DFT results

When an Yᵢ center in tetragonal YSF (at the allowed chemical potentials that minimize its formation energy) is calculated with r2SCAN with HSE06 band edges (remark: further charges may be stable), the formation energy with Fermi level at valence band top (charge +3) is -0.16 eV, the formation energy with Fermi level at valence band top (charge +2) is 1.91 eV, the formation energy with Fermi level at valence band top (charge +1) is 4.10 eV and the formation energy with Fermi level at valence band top (charge 0) is 6.36 eV.
We ran r2SCAN meta-GGA on the (112) facet of tetragonal YAg₂Si₂ (yttrium silver silicide) [I4/mmm] (Si-terminated, with YAg₂ beneath) and found that its work function is 4.35 eV.
We ran HSE06 hybrid DFT on Zn hopping between interstitial positions in hexagonal La₂O₃ (neutral) (remark: this method missed its lab check) and found that its migration barrier (within the (0 0 1) plane) is 0.72 eV.
We ran r2SCAN with HSE06 band edges on Zn on Ge's site in LiNbO3-type ZnGeO3 [R3c] (in the growth that favours it most) (remark: further charges may be stable) and found that its formation energy with Fermi level in mid gap is 2.30 eV.